DFT (PBEsol) predicts that Y3GaO6 (Cmc21) has an average volume per atom of 13.0 Å³ per atom.
EAM (force field) gives CoNi7 (Fm-3m) an average volume per atom of 10.9 Å³ per atom.